DFT results

## a single N adatom on bare NiSi(010), in the setting Pnma, whose b is the shortest axis
r2SCAN+rVV10 results
remark: the thin slab distorts; the surface is metastable, as it has a lower form
adatom–Si bond length (shortest) at the most stable site: 1.73 angstrom
vertical distance above the outermost atom of the clean surface, at the minimum-energy site: 0.51 angstrom
Bader charge in the ground-state adsorption site: -2.01 e
adatom local spin magnetic moment, magnitude, by Hirshfeld analysis at the energetically most favorable site: 0.00 μB

## indium monophosphide, cadmium–silicon complex (CdIn–SiIn), ground-state configuration in each charge state
HSE06 results
hydrostatic strain-induced shift in formation energy for charge state q = 0 at ΔV/V = -1.5%: -116 meV
hydrostatic strain-induced shift in formation energy for charge state q = 0 at ΔV/V = +1.5%: 110 meV
change in defect formation energy at -2% biaxial strain in the (001) plane, most favorable orientation, charge state 0: -154 meV
change in defect formation energy at +2% biaxial strain in the (001) plane, most favorable orientation, charge state 0: 119 meV
ΔE<sub>form</sub> (-1% strain, uniaxial stress ∥ [110], q = 0, most stable orientation): -37 meV
ΔE<sub>form</sub> (+1% strain, uniaxial stress ∥ [110], q = 0, most stable orientation): 28 meV

## excess oxygen atom in a-Ru<sub>50</sub>Ti<sub>50</sub>, single structural model, most stable position, neighboring titanium atoms at 1.94, 1.95, 1.97 and 1.98 Å, no zero-point correction
PBEsol on rescaled r2SCAN geometries results
remark: not checked against measurements; a learned potential made the glass
solution energy E<sub>sol</sub> at the lowest-energy site (per atom, referenced to triplet O<sub>2</sub> gas): -4.42 eV

## wurtzite AlN (space group P63mc), Si on Al's site next to a vacancy of N, net spin 0 μB at charge 0 and 1 μB at charge -1
DD-r2SCAN results
configuration coordinate displacement ΔQ for the 0/-1 transition: 1.57 amu^½ Å
maximum displacement of any atom between the q = 0 and q = -1 geometries: 0.18 angstrom